Crystal	Symmetry	System	Method	Result
NiAu2Zn	Fm-3m	-	PET-OMat-S (machine-learned potential)	formation energy from the elements -0.11 eV per atom
YAgSn	F-43m	-	HSE06 hybrid DFT	K0 75 GPa
MgZn3S4	P-43m	biaxially strained by -3% in the (001) plane	PET-MAD-S 1.6 (machine-learned potential)	ΔE vs. the undeformed cell 9.259 meV/atom; average of the two in-plane principal stresses (tension taken as positive) -2.565 GPa
TiIrCoAl	F-43m	-	HSE06 hybrid DFT	net spin moment 0.25 μB per atom
Be2C3	Pnnm	-	PET-OMAD-S (machine-learned potential)	volume 7.9 Å3/atom
YAgS2	P2/m	-	SevenNet-l3i5 (machine-learned potential)	volume 23.5 Å3/atom
Ti2MnRu	Fm-3m	-	PET-OMat-S (machine-learned potential)	volume 14.0 Å3/atom
NaIrSe2	R3m	-	M11	theoretical Eg^dir 6.104 eV